First-principles data

| Formula | Symmetry | Case | Functional | Remark | Result |
|---|---|---|---|---|---|
| MoN(0001)/w-Al0.86B0.14N(0001)/MoN(0001) junction in short circuit with N termination of both electrodes | - | single-domain ordered alloy film of 8 cation planes, less abundant cation in zigzag chains, atomically sharp contacts to NiAs-type MoN strained to the film | RPBE on r²SCAN+rVV10 geometries | the same calculation in HSE06 missed its lab check; the electrode is strained by up to 6.4%; an electrode reconstructed; sensitive to spin | electron barrier (interface that the polarization points away from) 3.89 eV; electron barrier (interface that the polarization points toward) 2.50 eV; hole barrier (interface that the polarization points away from) 0.51 eV; hole barrier (interface that the polarization points toward) 1.90 eV |
| clean (100)-oriented MgO surface | - | F atom (bonded to C; F-C 1.32 Å; one of 2 alike) of intact adsorbed hexafluoroacetylacetone (enol), coverage = 0.71/nm2 | r²SCAN on r²SCAN+rVV10 geometries | at best metastable, as a reacted form is lower; a bond of the surface opens | Bader charge of F (ground state) -0.65 e; Bader charge of F (with the core hole, counting its charge) 0.08 e; adsorbate's gain of Bader electrons with the core hole (which overstates the charge transfer) 0.17; range of the initial-state F 1s shifts over the like atoms (highest less lowest) 0.18 eV |
| non-crystalline In–Ga–Zn oxide with [In]:[Ga]:[Zn] = 2:3:1 | - | Ga atom (bonded to 5 O at 1.86 to 2.06 Å), quenched structure 7, no defects | r²SCAN with semicore states | such values missed their lab check; a learned potential made the glass | quadrupole coupling C_Q of ⁷¹Ga -11.0 MHz |
| 4H-SiC(0001) slab with one OH adsorbed on every first-layer Si atom | - | band of the umbrella of CH3 bonded to N (mixed with the antisymmetric deformation of CH3 bonded to N; 6 modes per cell) at the reacting site after the step O-H* + Hf(NMe2)4 → O-Hf(NMe2)3* + HNMe2, cell area 1.0 nm² | r²SCAN+rVV10 | an idealized termination; the product may have lower forms | harmonic wavenumber of the band's lowest mode 1415 cm-1; harmonic wavenumber of the band's highest mode 1455 cm-1 |
| HfS2:Ta (space group P-3m1) with Ta substituting 11.1% of Hf, [Ta_Hf] = 1.7×10²¹ cm⁻³ | - | layered bulk, periodic dopants (q = 0), undoped r2SCAN+rVV10 cell, w/o SOC | HSE06 on r²SCAN+rVV10 geometries | not checked against measurements; unreliable, as the coarse k-mesh may polarize the carriers falsely; its carriers are neither clearly free nor bound | spin splitting of the valence band edge (minority minus majority) 0.011 eV |
| V_O + S near the Al2O3/GaN(0001) interface | - | amorphous Al2O3 on GaN(0001) (Ga face), interface no. 1, 0.8 Å from the interface into the Al2O3 | r2SCAN meta-GGA | one site in one model; one charge is only metastable; the same calculation in HSE06 missed its lab check | transition level above valence band of GaN (+1/0) -0.35 eV |
| HfZrO4 | Pc | Sc on Hf's site next to a vacancy of O, polar orthorhombic phase, Hf and Zr in alternate (001) planes, charge +2, spin 1/2, on the O site with 2 Hf and 1 Zr at a mean 2.11 Å, about C1 symmetry, nucleus: O with 1 Hf at 2.09 Å and 2 Zr at 2.10 to 2.16 Å, 2.6 Å from the atom with the most spin | HSE06 hybrid DFT | - | net p spin on the atom (in its PAW sphere) 0.030 electrons |
| COH* dissociation into OH* and C* on Rh(100) | - | - | rev-vdW-DF2 | not checked against measurements | reaction energy (each species adsorbed separately) -0.43 eV |
| freestanding ZrO2 membrane with (101) faces and 8 cation layers, derived from the polar oIII polymorph (Pca2_1) | - | polar axis along c, 1 × (O → 2 Cl) per face per 37 Å² cell, face polarity as cut | one-shot HSE06 on r²SCAN+rVV10 orbitals and geometries | not checked against measurements; the film left that phase as it relaxed, and what it became depends on the search; the bare film is only metastable | energy change from the bare film (per O replaced by 2 Cl, taking up HCl and giving off H2O, negative if favorable) -3.082 eV |
| RhAl (rhodium aluminide) | Pm-3m, no. 221 | randomly distributed Si_Al substitutional defects, concentration 12% on the aluminum sublattice, 6.1 per 100 sites overall | DFT (PBEsol) | - | typical distance from Si to the nearest Si 3.42 Å; typical distance from Si to the nearest Al 2.96 Å; typical distance from Si to the nearest Rh 2.50 Å; typical distance from Al to the nearest Al 2.95 Å; typical distance from Al to the nearest Rh 2.56 Å; typical distance from Rh to the nearest Rh 2.93 Å |
| gaseous Ni(OH)(iPr-amd) | - | name: (N,N'-diisopropylacetamidinato)(hydroxo)nickel | B2GP-PLYP-D3(BJ)//ωB97X-D3(BJ) | the singlet is spin-contaminated, so the true gap may differ much | electronic energy of the singlet relative to the triplet 0.50 eV |
| amorphous indium-zinc oxide (1:3 In:Zn) | - | O atom (bonded to 1 In and 3 Zn; 3.01 Å from the defect) at an O vacancy holding one H (charge +1; as H on metal; the missing O was bonded to 4 Zn; nearest metals Zn at 1.9 Å, Zn at 2.0 Å, Zn at 2.1 Å, Zn at 2.7 Å and Zn at 3.4 Å) | HSE06 on r²SCAN geometries | such values missed their lab check; a learned potential made the glass | quadrupole coupling C_Q of ¹⁷O -2.02 MHz |
| gaseous Cu(OH)(iPr-amd) | - | name: (N,N'-diisopropylacetamidinato)(hydroxo)copper | ωB97M-V without VV10//ωB97X-D3(BJ) | - | dipole moment 4.06 D |
| gas-phase protolysis NbCp(CO)4 + N2H4 → Nb(NH2NH)(CO)4 + CpH | - | - | ωB97X-D3(BJ) | - | activation entropy at 298 K and 1 bar (from separated reactants, singlet path) -182.2 J/(mol K); zero-point contribution to the activation enthalpy (from separated reactants, singlet path) -9.0 kJ/mol |
| a shorted capacitor of wurtzite Al0.67Sc0.33N (0001) between Pt(111) electrodes | - | 8 cation planes thick, ordered alloy with zigzag chains of the rarer cation, fcc Pt strained to fit the film, abrupt single-domain model, with Ta in place of the metal of the electrode's first plane at its top interface, polarized away from the top interface, planes counted from the interface that the polarization points away from | r²SCAN+rVV10 | not checked against measurements; an electrode reconstructed | out-of-plane polar cation-anion offset in cation plane 7 0.54 Å; out-of-plane polar cation-anion offset in cation plane 8 0.60 Å |
| diamond(111) with each outermost C atom bearing one H | - | ordered monolayer of the alkyne C12H5F17 (C-H* + R-C≡CH → C-CH=CHR*, R = 1H,1H,2H,2H-perfluorodecyl), 3.65 molecules/nm², 2 per cell | rev-vdW-DF2 | not checked against measurements | reaction energy per molecule (from the uncoated surface and the gas, negative if favourable) -1.82 eV; reaction energy per area (from the uncoated surface and the gas, negative if favourable) -6.6 eV/nm² |
| TaSi2 | P6222 | Be migration by the vacancy mechanism, on Si's site, paired with a vacancy of Si | PBEsol on r²SCAN geometries | not checked against measurements | solute-vacancy binding energy (positive if they attract) -0.08 eV |
| non-crystalline In–Ga–Zn oxide with [In]:[Ga]:[Zn] = 3:1:1 | - | O atom (bonded to 3 In; 3.34 Å from the defect) at an O vacancy (charge +2; the missing O was bonded to 2 In and 1 Ga; nearest metals Ga at 2.1 Å, In at 2.2 Å, In at 2.3 Å, In at 3.1 Å and Zn at 3.4 Å) | r2SCAN meta-GGA | not checked against measurements; a learned potential made the glass; without the cell's charged background, about 0.2 eV higher per unit of positive charge; with the core hole its sign may differ | initial-state O 1s binding-energy shift (relative to its element's mean in the defect-free film) 0.35 eV; initial-state O 1s binding-energy shift (relative to the same atom without the defect) 0.25 eV |
| Ge (germanium) | - | V(Ge)–In(Ge) complex, at the measured lattice, charge 0, spin 1/2, about C2h symmetry, nucleus: Ge with 4 Ge at 2.45 to 2.46 Å, 6.34 Å from the atom with the most spin, mean of 2 alike | HSE06 hybrid DFT | probably depends on the cell's size; sensitive to the k-mesh; the isotropic part lacks core polarization | isotropic ⁷³Ge hyperfine coupling a -6.81 MHz; axial ⁷³Ge hyperfine coupling b (A∥ = a + 2b) -0.23 MHz |
| aqueous Si(OSiH3)2F-OSiH3 + H3PO4 + H3O⁺ reaction (Si–O cleavage, SiO2 cluster model) | - | explicit solvation by 3 extra waters, 1 molar etchant in preassociated form, associative channel | ωB97M-V/SMD//B3LYP-D4 | this method missed its lab check | electronic energy of the product complex relative to the separated reactants -34.4 kJ/mol |
| hexagonal lanthana | P-3m1, no. 164 | Fe(La), spin magnetic moments of 5 and 4 μB in charge states 0 and -1, respectively | HSE06 hybrid DFT | the host also self-traps holes; such energies were too low in their lab check | vertical emission energy if radiative (hole capture at charge -1) 1.30 eV; vertical photoionization energy (hole release from charge 0) 4.42 eV |
| clean Ru(0001) | - | Zr atom (bonded to H, 3 N and C, and to 2 Ru of the surface) of intact adsorbed ZrCp(NMe2)3, coverage = 0.99/nm2 | PBEsol ΔSCF on r²SCAN+rVV10 geometries | not checked against measurements; partly dissociated, with a bond stretched by over 18%; less sure for a transition metal in a compound | core-level Zr 3d5/2 binding-energy shift (relative to Zr bonded to 3 N and 5 C in gaseous ZrCp(NMe2)3, after adding the adsorbate-free surface's work function) -0.28 eV |
| clean W(110) | - | surface W atom (bonded to 10 W, and to N of the adsorbate; 0.1 Å above the adsorbate-free surface's top heavy atom; one of 2 alike) beside intact adsorbed NH2, coverage = 0.88/nm2 | PBEsol ΔSCF on r²SCAN+rVV10 geometries | its lab check passed, but had no case like this; at best metastable, as a reacted form is lower | core-level W 4f7/2 binding energy (from the Fermi level, calibrated to one measured line) 31.30 eV; core-level W 4f7/2 binding-energy shift (relative to the substrate's own line) -0.09 eV |
| freestanding HfO2 membrane with (111) faces and 6 cation layers, derived from the polar oIII polymorph (Pca2_1) | - | polar axis c, with 1 × (OH⁻ added on the positive face and H⁺ added on the negative face), doped with 2 N for O and 1 O vacancy per 45 Å² cell, dopants in the outermost cation layer at the polarization's positive face | PBEsol on r²SCAN+rVV10 geometries | not checked against measurements; includes a lasting rearrangement of the host; sensitive to the arrangement of H | change on doping in the vacuum-level step (polarization's positive face minus polarization's negative face) 0.01 eV |